As$_6$GeTc$_4$Te in #6 by DFT-LDA => mass per unit volume 8.29 g/cm³, formation energy with respect to competing phases 133 meV per atom, total density of states (TDOS) at E$_F$ 0.71 per eV per atom
La2OTe2 in P21/c by DFT (r2SCAN) => mass per unit volume 6.20 g/cm³, formation energy with respect to competing phases 113 meV per atom, atomisation energy per atom 5.53 eV per atom
Y11Ni60C6 in Im-3m by DFT (r2SCAN) => mass per unit volume 8.00 g/cm³, formation energy with respect to competing phases 19 meV per atom, atomisation energy per atom 5.04 eV per atom, total density of states (TDOS) at E$_F$ 0.65 per eV per atom
N$_5$TaTiWZr in #160 by DFT (r2SCAN) => mass per unit volume 10.27 g/cm³, atomisation energy per atom 6.75 eV per atom, total density of states (TDOS) at E$_F$ 0.193 per eV per atom
SSeTi$_3$ in #129 by r2SCAN+D4 => mass per unit volume 4.80 g/cm³, total density of states (TDOS) at E$_F$ 0.346 per eV per atom
CoIrNi$_2$OsPt$_3$Rh$_2$ in #99 by DFT (r2SCAN) => mass per unit volume 16.63 g/cm³, formation energy with respect to competing phases 31 meV per atom, atomisation energy per atom 5.78 eV per atom, total density of states (TDOS) at E$_F$ 0.91 per eV per atom
In$_3$P$_4$Sc in #186 by r2SCAN+rVV10 => mass per unit volume 4.14 g/cm³, formation energy with respect to competing phases 167 meV per atom, atomisation energy per atom 3.82 eV per atom
Ba$_3$SnTe$_5$ in #173 by r2SCAN+rVV10 => mass per unit volume 5.66 g/cm³, atomisation energy per atom 3.97 eV per atom, total density of states (TDOS) at E$_F$ 0.472 per eV per atom
pyrochlore Gd$_2$O$_7$Ti$_2$ by DFT (r2SCAN) => mass per unit volume 6.58 g/cm³, atomisation energy per atom 6.98 eV per atom [measured: density = 6660 kg/m³]
Cu$_3$Ga$_4$PS$_6$ in #146 by DFT (r2SCAN) => mass per unit volume 4.36 g/cm³, formation energy with respect to competing phases -1 meV per atom, atomisation energy per atom 3.83 eV per atom
BiMgTe in R-3m by DFT (r2SCAN) => mass per unit volume 5.58 g/cm³, formation energy with respect to competing phases 83 meV per atom, atomisation energy per atom 2.71 eV per atom, total density of states (TDOS) at E$_F$ 0.01 per eV per atom
MgHfTiRu3 in P3m1 by DFT (r2SCAN) => mass per unit volume 10.03 g/cm³, formation energy with respect to competing phases 72 meV per atom, atomisation energy per atom 5.81 eV per atom, total density of states (TDOS) at E$_F$ 0.66 per eV per atom